{"compound": "Sn2BiSbTe5", "space_group": "Cmc21", "method": "PET-OMat-S (machine-learned potential)", "remark": "without LO-TO splitting", "highest Γ-point phonon frequency [cm^-1]": 150}
{"compound": "Ni6BBi2", "space_group": "Fm-3m", "method": "PET-OMat-S (machine-learned potential)", "remark": "without LO-TO splitting", "highest Γ-point phonon frequency [cm^-1]": 572}
{"compound": "wurtzite CuH", "method": "DFT-PBEsol", "remark": "without LO-TO splitting", "highest Γ-point phonon frequency [cm^-1]": 1194}
{"compound": "ordered CsSrP0.5As0.5", "space_group": "P4mm", "method": "DFT-PBEsol", "remark": "without LO-TO splitting", "highest Γ-point phonon frequency [cm^-1]": 190}
{"compound": "C8H5NiS5", "space_group": "P21", "system": "at 1.5 gigapascals", "method": "rVV10", "remark": "without LO-TO splitting", "highest Γ-point phonon frequency [cm^-1]": 3183}
{"compound": "Cr2CoGe", "space_group": "F-43m", "method": "SevenNet-0 (machine-learned potential)", "remark": "without LO-TO splitting", "highest Γ-point phonon frequency [cm^-1]": 217}
{"compound": "CoNiSn6", "space_group": "R-3", "method": "DFT (r2SCAN)", "remark": "without LO-TO splitting", "highest Γ-point phonon frequency [cm^-1]": 240}
{"compound": "PtIr5Al6", "space_group": "Cmmm", "method": "PET-OMat-S (machine-learned potential)", "remark": "without LO-TO splitting", "highest Γ-point phonon frequency [cm^-1]": 414}
{"compound": "CaMgAu4", "space_group": "F-43m", "method": "SevenNet-0 (machine-learned potential)", "remark": "without LO-TO splitting", "highest Γ-point phonon frequency [cm^-1]": 189}
{"compound": "ScPt6Ga", "space_group": "P4/mmm", "method": "DFT-PBEsol", "remark": "without LO-TO splitting", "highest Γ-point phonon frequency [cm^-1]": 262}
{"compound": "RhIn2", "space_group": "Fm-3m", "method": "PET-MAD-S 1.6 (machine-learned potential)", "remark": "without LO-TO splitting", "highest Γ-point phonon frequency [cm^-1]": 160}
{"compound": "A15 V3Sn", "method": "hybrid DFT (HSE06)", "remark": "without LO-TO splitting", "highest Γ-point phonon frequency [cm^-1]": 278}
{"compound": "NaPb3Ta2O9", "space_group": "P-3m1", "method": "MACE-MPA-0 (machine-learned potential)", "remark": "without LO-TO splitting", "highest Γ-point phonon frequency [cm^-1]": 798}
{"compound": "TaIrCoZn", "space_group": "F-43m", "method": "PET-OMat-S (machine-learned potential)", "remark": "without LO-TO splitting", "highest Γ-point phonon frequency [cm^-1]": 195}
{"compound": "Hf2ZrCo4Ge2Si2", "space_group": "Immm", "method": "PET-OMat-S (machine-learned potential)", "remark": "without LO-TO splitting", "highest Γ-point phonon frequency [cm^-1]": 413}
{"compound": "CaAl2As2", "space_group": "R-3m", "method": "PET-OMat-S (machine-learned potential)", "remark": "without LO-TO splitting", "highest Γ-point phonon frequency [cm^-1]": 415}